First-principles data

r2SCAN+rVV10 run on amorphous InGaZnO4 with 6.9 OH per nm², surface Zn atom (bonded to 4 O; 2.6 Å below the adsorbate-free surface's top heavy atom) beside the adsorbed product of the step O-H* + O-AlCl2* → (O)2AlCl* + HCl (earlier: AlCl3 monomer binds at O-H and loses Cl as HCl), coverage 0.86 per nm² (remark: one small patch, and a learned potential made the glass; the surface is metastable, as it has a lower form; the product may have lower forms) finished: d_min(Zn–O) = 1.92 angstrom, largest bonded Zn–O distance = 1.99 angstrom
r2SCAN+rVV10 run on ZnO(10-10) (wurtzite, clean surface), surface Zn atom (bonded to 3 O, and to N of the adsorbate; 0.3 Å above the adsorbate-free surface's top heavy atom) beside the adsorbed product of the step SiH2(NEt2)2 → SiH2(NEt2)* + NEt2*, coverage 0.75 per nm² (remark: the product may have lower forms) finished: d_min(Zn–O) = 1.96 angstrom, largest bonded Zn–O distance = 2.25 angstrom, surface–adsorbate Zn–N bond length = 2.09 angstrom
r2SCAN+rVV10 run on amorphous SiO2 with 4.1 OH per nm², Zn atom (bonded to 3 O of the surface) of the adsorbed product of the step O-H* + O-ZnMe* → (O)2Zn* + CH4 (earlier: ZnMe2 binds at O-H and loses Me as CH4), coverage 0.69 per nm² (remark: one small patch, and a learned potential made the glass; the surface is metastable, as it has a lower form; the product may have lower forms) finished: shortest Zn–O bond length to the surface = 1.80 angstrom, longest adsorbate–surface Zn–O bond = 2.25 angstrom, height relative to the topmost heavy atom of the surface before adsorption = -0.6 angstrom